Computed values

the reaction HCHO* → CH2* + O* on Ru(0001) precovered with 1.9 (MeCp) per nm², 1.59 nm² cell by RPBE//rev-vdW-DF2 (remark: the clean surface's cell may differ in width) -> difference in gas-referenced transition-state energy between the covered and clean surfaces (covered − clean) 0.03 eV
Langmuir–Hinshelwood step MoO₂Br₂* + B* → MoO₂Br* + BBr* on the (321) surface of Mo precovered with 16.2 B per nm², 1.11 nm² surface supercell by RPBE//rev-vdW-DF2 (remark: the search may have missed a lower arrangement of the layer) -> difference in gas-referenced transition-state energy between the covered and clean surfaces (covered − clean) 2.35 eV
the reaction Rh(hfac)(CO)2* + O* → Rh(hfac)(CO)* + CO2* on Rh(211) precovered with 5.6 O per nm², 1.78 nm² cell, hfac: hexafluoroacetylacetonate by optB88-vdW//rev-vdW-DF2 (remark: the same calculation in rev-vdW-DF2 missed its lab check on clean surfaces' barriers; the barrier may be too high, as the path starts above the reactants' lowest state; the clean surface's value is doubtful; the barrier may be too low, as DFT didn't follow the whole path; it binds differently on the clean surface; the clean surface's cell may differ in width) -> difference in gas-referenced transition-state energy between the covered and clean surfaces (covered − clean) 2.63 eV
the reaction H2O2* → OOH* + H* on Ir(111) precovered with 7.8 CO per nm², 1.03 nm² cell by optB88-vdW//rev-vdW-DF2 (remark: the same calculation in rev-vdW-DF2 missed its lab check on clean surfaces' barriers; the layer rearranges into a higher form than its reference, and a lower one may exist; it binds differently on the clean surface) -> difference in gas-referenced transition-state energy between the covered and clean surfaces (covered − clean) 0.26 eV